Q: What does transition-state theory on r2SCAN+rVV10 give for the reaction O-H* + HfI4 → O-HfI3* + HI at a full inhibitor layer of butylphosphonic acid (bound by BuPO3H2 + OH* → PC4H10O3* + H2O; 3.4 per nm²) on OH-terminated amorphous SiO2 (4.1 OH nm⁻²) (supercell area 1.45 nm², p_gas = 10 Pa) (remark: not checked against measurements; an unconfirmed saddle; one patch of a glass that a learned potential made; the slab has a lower form; with estimated vibrations)?
A: The log10 of the prefactor of the reaction from the adsorbed state in s⁻¹ (250 °C) is 13.1 and the log10 of the rate constant of the reaction from the adsorbed state in s⁻¹ (250 °C) is -13.1.

Q: What does transition-state theory on r2SCAN+rVV10 give for the reaction HfCp(NMe2)3 → Hf(C5H5)(NMe2)2* + NMe2* (HfCp(NMe2)3 = (cyclopentadienyl)tris(dimethylamido)hafnium) at a full inhibitor layer of ethanethiol (bound by EtSH → C2H5S* + ½ H2; 6.1 per nm²) on clean tungsten (110) surface (supercell area 1.48 nm², p_gas = 10 Pa) (remark: not checked against measurements; from a constrained structure, not a true saddle; with estimated vibrations)?
A: The log10 of the prefactor of the reaction from the adsorbed state in s⁻¹ (250 °C) is 8.2 and the log10 of the rate constant of the reaction from the adsorbed state in s⁻¹ (250 °C) is -43.6.

Task: estimate the transition-state theory on r2SCAN+rVV10 result for the reaction Hf(NEtMe)4 → Hf(NEtMe)3* + NEtMe* (Hf(NEtMe)4 = tetrakis(ethylmethylamido)hafnium) at a full inhibitor layer of 3-hexyne (bound by hexyne → C6H9* + ½ H2; 3.2 per nm²), less one molecule per cell, on clean ruthenium (0001) surface (supercell area 1.57 nm², p_gas = 10 Pa) (remark: not checked against measurements; a structure isn't fully relaxed; from a constrained structure, not a true saddle; with estimated vibrations).
Answer: log10 of the prefactor of the reaction from the adsorbed state in s⁻¹ (250 °C) 9.7 and log10 of the rate constant of the reaction from the adsorbed state in s⁻¹ (250 °C) -10.0

Task: estimate the transition-state theory on r2SCAN+rVV10 result for the reaction HfCp(NMe2)3 → Hf(C5H5)(NMe2)2* + NMe2* (HfCp(NMe2)3 = (cyclopentadienyl)tris(dimethylamido)hafnium) at a full inhibitor layer of methanesulfonic acid (bound by MeSO3H → CH3SO3* + ½ H2; 5.4 per nm²), less one molecule per cell, on clean copper (111) surface (supercell area 1.48 nm², p_gas = 10 Pa) (remark: not checked against measurements; an unconfirmed saddle; the inhibitors move aside, over an unknown barrier; the reference layer relaxed to a lower form; with estimated vibrations).
Answer: log10 of the prefactor of the reaction from the adsorbed state in s⁻¹ (250 °C) 9.8 and log10 of the rate constant of the reaction from the adsorbed state in s⁻¹ (250 °C) -6.8

Task: estimate the transition-state theory on r2SCAN+rVV10 result for the reaction OctSH → C8H17S* + H* (by S-H scission; OctSH = 1-octanethiol) on OH-terminated amorphous Al2O3 (7.2 OH nm⁻²) (supercell area 2.22 nm², p_gas = 10 Pa) (remark: this method missed its lab check on sticking probabilities; one patch of a glass that a learned potential made; the slab has a lower form; with estimated vibrations).
Answer: log10 of the prefactor of the reaction from the adsorbed state in s⁻¹ (250 °C) 12.1 and log10 of the rate constant of the reaction from the adsorbed state in s⁻¹ (250 °C) 6.3

Q: What does transition-state theory on r2SCAN+rVV10 give for the reaction [CH3O3S]* + Ru(EtCp)2 → EtCp* + [CH3O3S]Ru(EtCp) (Ru(EtCp)2 = bis(ethylcyclopentadienyl)ruthenium) at a full inhibitor layer of methanesulfonic acid (bound by MeSO3H + NH2* → CH3SO3* + NH3; 3.4 per nm²) on a-Si3N4 slab terminated by NH2 (4.3 nm⁻²) and NH (4.3 nm⁻²) (supercell area 1.16 nm², p_gas = 10 Pa) (remark: not checked against measurements; from a constrained structure, not a true saddle; its edge-sharing tetrahedra may be unusually reactive; one patch of a glass that a learned potential made; the slab has a lower form; with estimated vibrations)?
A: The log10 of the prefactor of the reaction from the adsorbed state in s⁻¹ (250 °C) is 12.9 and the log10 of the rate constant of the reaction from the adsorbed state in s⁻¹ (250 °C) is -43.2.

Task: estimate the transition-state theory on r2SCAN+rVV10 result for the reaction Ru(EtCp)2 → Ru(EtCp)* + EtCp* (Ru(EtCp)2 = bis(ethylcyclopentadienyl)ruthenium) on clean TiN (100) facet (supercell area 1.16 nm², p_gas = 10 Pa) (remark: this method missed its lab check on sticking probabilities; a structure isn't fully relaxed; its electronic state is in doubt; with estimated vibrations).
Answer: log10 of the prefactor of the reaction from the adsorbed state in s⁻¹ (250 °C) 13.2 and log10 of the rate constant of the reaction from the adsorbed state in s⁻¹ (250 °C) -6.9

Task: estimate the transition-state theory on r2SCAN+rVV10 result for the reaction O-[C3H9Si]* + MoO2Cl2 → O-MoOCl2(O[C3H9Si])* at a full inhibitor layer of (dimethylamino)trimethylsilane (bound by SiMe3(NMe2) + H* → SiC3H9* + C2H7N; 3.9 per nm²), less one molecule per cell, on OH-terminated amorphous Ta2O5 (4.7 OH nm⁻²) (supercell area 1.27 nm², p_gas = 10 Pa) (remark: not checked against measurements; one patch of a glass that a learned potential made; the slab has a lower form; with estimated vibrations).
Answer: log10 of the prefactor of the reaction from the adsorbed state in s⁻¹ (400 °C) 13.2 and log10 of the rate constant of the reaction from the adsorbed state in s⁻¹ (400 °C) -2.2

Task: estimate the transition-state theory on r2SCAN+rVV10 result for the reaction HfCp(OMe)3 → Hf(C5H5)(OMe)2* + OMe* (HfCp(OMe)3 = (cyclopentadienyl)trimethoxohafnium) on bare Mo(110) (1.12 nm² cell, gas at 10 Pa) (remark: this method missed its lab check on sticking probabilities; with estimated vibrations).
Answer: log10 of the prefactor of the reaction from the adsorbed state in s⁻¹ (250 °C) 13.8 and log10 of the rate constant of the reaction from the adsorbed state in s⁻¹ (250 °C) 9.0